Y4IrTe3 in Cmmm, neutral Y vacancy (next to 1 Ir and 5 Te), 32-atom cell, from the pure elements
functional: SevenNet-l3i5 (machine-learned potential)
energy of formation: 1.9 eV

CsVI3 in P63/mmc, (10-10) surface, 6.9 Å film
functional: HSE06
remark: not the ground state
largest local magnetic moment (spin contribution): 2.812 Bohr magnetons

Au3SnBi3 intermetallic, (10-11)-oriented film, thickness t ≈ 14 Å (ordered-cell indices), As substitution at the outermost Bi sites
functional: PBEsol
remark: doubtful
density of electronic states g(E) within roughly 0.2 eV on either side of the Fermi level: 0.395 states/eV per atom

Ge4S3SeSn4Te4 in Cm
functional: rev-vdW-DF2
remark: doubtful
electron effective mass: 0.26 m0

magnesium cadmium telluride (MgCdTe2) in R3m, (11-20) slab, film 9.2 angstroms in thickness
functional: r2SCAN
surface energy: 0.3 J/m²

yttrium scandium tin oxide (Y2Sc4Sn3O2) in I4/mmm, (101) slab, film 8.5 angstroms in thickness
functional: MACE-MPA-0 (machine-learned potential)
surface energy: 1.0 J/m²

CoTeO3 in Pnma, (001) surface, 7.9 Å film
functional: PBEsol
remark: not the ground state
surface energy: 0.6 J/m²

HfTaNb intermetallic in I4mm, (100) slab, film 8.4 angstroms in thickness
functional: PET-MAD-S 1.6 (machine-learned potential)
surface energy: 2.3 J/m²

InGaAsSb in P2221, (110) surface, 4.3 Å film
functional: PBEsol
surface energy: 0.4 J/m²

strontium manganese rhodium germanide (SrMnRhGe2), (100)-oriented film, ~8 Å thick, outermost Mn replaced by Cu
functional: PBEsol
work function: 3.7 eV

ScBi2S4Cl in C2/m
functional: HISS
calculated electronic band gap: 3.0 eV

zinc chromium aluminum oxide (Zn2CrAl3O8) in R-3m, Cr_Zn⁰ defect, simulation box of 28 atoms
functional: LDA+U
remark: doubtful
calculated widest band gap in the vicinity of the Fermi level: 0.791 eV

titanium telluride (Ti5Te4) in I4/m, (101) slab, film 3.4 angstroms in thickness
functional: PBEsol
surface energy: 1.2 J/m²

VRh3 intermetallic in P63/mmc
functional: OFR2
remark: doubtful: it includes the strain energy of another functional's geometry
E_f: -0.4 eV atom⁻¹

Fr2SnI4 in I4/mmm, (100) surface, 12.3 Å film
functional: r2SCAN
E_vac − E_CBM: 3.2 eV

indium bismuth sulfide (InBiS2) in C2/m, (010) slab, film 5.6 angstroms in thickness
functional: r2SCAN
ionization potential: 5.3 eV